## Cu2O [P42/mnm]
GGA-PBEsol results
density: 7.140 g/cm^3
average nearest-neighbor distance: 1.918 Å
cell parameter a: 4.921 Å
c-axis length: 2.749 Å
average distance from the Cu site to its 3 nearest neighbors: 2.026 Å
lab value: Cu2O (Cu2O type, Pn-3m): density 6.1 g/cm³ (293 K, X-ray density)

## Sn3S2Se [C2/c]
GGA-PBEsol results
V/N: 24.5 Å³/atom

## Pd2AuIn [No. 123]
r²SCAN results
V/N: 16.7 Å³/atom

## CsScSe2 [C2/c]
SevenNet-l3i5+D3(BJ) (machine-learned potential) results
lowest optical phonon frequency at Γ (imaginary shown as negative): 22.58 cm⁻¹

## FeCoNi2B4 [No. 6], [100] axis strained uniaxially by -3%
r²SCAN results
near-Fermi-level density of states (DOS, window half-width ≈ 0.2 eV): 0.369 states/eV per atom
strain energy per atom: 9.099 meV per atom
stress along the uniaxial loading direction (positive for tension): -12.84 GPa

## Mo3ZrS7Te [No. 6], using the Mo3VS7Te cell parameters
rev-vdW-DF2 results
near-Fermi-level density of states (DOS, window half-width ≈ 0.4 eV): 0.409 states/eV per atom

## Nb4CoP [No. 124]
r²SCAN results
computed band gap Eg: 0.00 eV

## Cd3SSe2 [P3m1], +3.6% uniaxial strain along [0001]
GGA-PBEsol results
computed min. direct gap: 0.433 eV

## NbW4Co5 [No. 123]
r²SCAN+rVV10 results
V/N: 13.1 Å³/atom

## pyrochlore Y2V2O7, at a pressure of 6 GPa
r²SCAN results
remark: doubtful
near-Fermi-level density of states (DOS, window half-width ≈ 0.4 eV): 0.245 states/eV per atom

## MgMn2Pt9 [No. 123]
HISS results
remark: doubtful
V/N: 15.0 Å³/atom

## M'-LuTaO4 [P2/c], +1.5% biaxial strain in the (010) plane, other dimensions held
GGA-PBEsol results
E_onset (α = 10 μm⁻¹): 4.485 eV
optical reflectivity at a wavelength of 589 nm: 16.26 %
index of refraction n for 589 nm light: 2.352
k (589 nm): 0.000
index of refraction n for 193 nm light: 2.391
k (193 nm): 1.007

## Mn2Co3Ge [No. 194]
HSE results
near-Fermi-level density of states (DOS, window half-width ≈ 0.4 eV): 0.271 states/eV per atom
spin polarization around the Fermi energy: -14.50 %
maximum local spin moment: 4.042 Bohr magnetons

## PbHgSn2SeS3 [No. 8]
r²SCAN results
remark: doubtful: it includes the strain energy of another functional's geometry
heat of formation: -0.40 eV/atom

## NiCoSi [No. 129], using the RuCoSi cell parameters
PBEsol+SOC results
near-Fermi-level density of states (DOS, window half-width ≈ 0.2 eV): 1.109 states/eV per atom
maximum local spin moment: 0.347 Bohr magnetons
maximum absolute site-resolved orbital moment m_orb: 0.024 Bohr magnetons

## RbGaHf2O6 [No. 123], at a pressure of 10 GPa
HSE06@PBE results
computed band gap Eg: 3.41 eV